First-principles data

DFT (r2SCAN) gives orthorhombic CuYBa2O5 (Cmcm, no. 63) a V/N of 16.2 Å3/atom.
DFT (r2SCAN) gives tetragonal chromium(II,III) oxide (Cr3O4) (I4_1/amd, no. 141) an enthalpy of formation of -2.22 eV/atom. Experimentally, Cr3O4 (phase not stated) has a formation enthalpy of -2.0987 eV/atom (298 K).